BiLi2O6P (R3); MACE-MPA-0 (machine-learned potential); bulk modulus: 61 GPa
CHf3N3Zr (R3m); DFT-PBEsol; density of states within about 0.2 eV of the Fermi level: 0.291 states/eV per atom
VTiNbO6 (vanadium titanium niobium oxide) (Cm), biaxially strained by +3% in the (001) plane, cell otherwise fixed; MACE-MPA-0 (machine-learned potential); energy relative to the unstrained cell: 21.23 meV/atom; mean in-plane stress, positive in tension: 8.615 GPa
Fe-Ir compound FeIr (R-3m); DFT-r2SCAN; net moment: 0.00 μB per atom
Cr2O3 (R-3c), +0.5% biaxial strain in the (0001) plane; DFT-PBEsol; strain normal to the (0001) plane: -0.547 %
Al3NO3 (R-3m), ε_[0001] = +2%, uniaxial; DFT-PBEsol (remark: without LO-TO splitting); top optical phonon: 829 cm⁻¹
C (Fmmm), +2% uniaxial strain along [100], other dimensions held; rev-vdW-DF2; mean distance to the nearest neighbour: 1.427 Å; shortest distance from C to its first shell of neighbours: 1.427 Å; longest distance from C to its first shell of neighbours: 1.443 Å
Hf2Ti2CN3 (Pmm2); DFT (LDA); density of states within about 0.2 eV of the Fermi level: 0.372 states/eV per atom
Li2SeO4 (Cmcm), on the lattice of Li2SO4; HSE06@PBE; calculated smallest direct gap: 5.997 eV
monoclinic barium bismuthate (C2/m), +3.38% [100]/[010] shear strain; DFT-r2SCAN; energy relative to the unstrained cell: 2.079 meV/atom; shear stress: 1.255 GPa
Co-Ga compound CoGa2 (P4/mmm); PET-OMat-S (machine-learned potential); bulk modulus: 112 GPa
ordered Hf0.5Zr0.5O2 (P-4m2), ε_[110] = +2%, uniaxial; SCAN; mean electron mass: 0.87 electron masses
Li2CaVF8 (I-4); DFT-r2SCAN; net moment: 0.08 μB per atom
InGaAl2N4 (indium gallium aluminum nitride) (P-42m), +6.75% [110]/[001] shear strain; r2SCAN+D3(BJ); static permittivity: 9.5
L12 Pt3Sn (Pm-3m); PET-OMAD-S (machine-learned potential); bulk modulus: 205 GPa
wurtzite Si0.5Ge0.5 (P63mc); DFT-r2SCAN; density: 3.929 g/cm³; mean distance to the nearest neighbour: 2.396 Å; lattice constant a: 3.903 Å; lattice constant c: 6.452 Å; shortest distance from Si to another atom: 2.396 Å
Mg3S4Se4Zn5 (Pm); PBE+D3; hole mass (harmonic mean over directions): 0.396 m_e
CdCoO2 (cadmium cobalt oxide) (R-3m); DFT-HSE06; largest spin moment on one atom: 2.623 μB
hcp Al (P63/mmc); vdW-DF-C09; density of states within about 0.2 eV of the Fermi level: 0.414 states/eV per atom; mean Fermi velocity: 14.75 10⁵ m/s
Pt4S3Se5 (P3m1), -2.4% biaxial strain in the (0001) plane; PBE+D3(BJ); density of states within about 0.4 eV of the Fermi level: 0.208 states/eV per atom; energy relative to the unstrained cell: 14.15 meV/atom; mean in-plane stress, positive in tension: -4.960 GPa
GeNi2PtSi2 (Pmm2); DFT-PBE; energy of formation: -0.32 eV per atom
Au-Al compound AuAl (R-3m); DFT-PBE; volume: 17.5 Å³ per atom
MoWO5 (molybdenum tungsten oxide) (I4mm); DFT-PBEsol (remark: doubtful: it includes the strain energy of another functional's geometry); energy of formation: -1.88 eV per atom
ordered Ga0.5Al0.5Sb (P3m1), biaxially strained by +1% in the (11-20) plane; MACE-MPA-0 (machine-learned potential); volume: 30.2 Å³ per atom
BaO6SnSrTi (F-43m), biaxially strained by -1.5% in the (001) plane; DFT (LDA); volume: 12.3 Å³ per atom
S2TaTe2Ti, sheet, +2% in-plane biaxial strain; DFT-r2SCAN; calculated band gap: 0.00 eV
Ge5Si9 (R3m), biaxially strained by -3% in the (10-10) plane; MACE-MPA-0 (machine-learned potential); energy relative to the unstrained cell: 20.34 meV/atom; mean in-plane stress, positive in tension: -5.230 GPa
MgCdCu2O4 (magnesium cadmium copper oxide) (Pm); PET-OMat-S (machine-learned potential) (remark: without LO-TO splitting); top optical phonon: 517 cm⁻¹
Mg2OsH6 (magnesium osmium hydride) (Fm-3m), biaxially strained by +2% in the (111) plane; SevenNet-0 (machine-learned potential); volume: 8.4 Å³ per atom
Sc2InAlN4 (scandium indium aluminum nitride) (Cmmm), ε_[100] = -1%, uniaxial; DFT-PBE (remark: doubtful); mean electron mass: 0.29 electron masses
Co3Ge2SiZr3 (P-6); RPBE (remark: doubtful); net moment: 0.07 μB per atom
TaSnTe4 (tantalum tin telluride) (P2/m); PBE+D3(BJ); density of states at the Fermi level: 0.439 states/eV per atom